DFT results

compound & symmetry & case & theory & remark & result \\
\hline
monoclinic hafnium(IV) oxide & P2₁/c, No. 14 & niobium–scandium complex (Nb_Hf–Sc_Hf), charge state 0 & r2SCAN meta-GGA & - & Bader charge of O (one atom 4.1 Å from the defect's centre) -1.34 e \\
hydroxylated β-Ga2O3(010), with 5.8 terminal OH and 5.8 bridging OH per nm² & - & O atom (in CH3O3S; bonded to S, and to Ga of the surface) of the adsorbed product of the step OH* + MeSO3H → O3SMe* + H2O, coverage 0.73 per nm² & r2SCAN on r2SCAN+rVV10 geometries & the product may have lower forms & Bader charge of O (ground state) -1.37 e; Bader charge of O (with the core hole, counting its charge) -0.79 e; adsorbate's gain of Bader electrons with the core hole (which overstates the charge transfer) 0.18 \\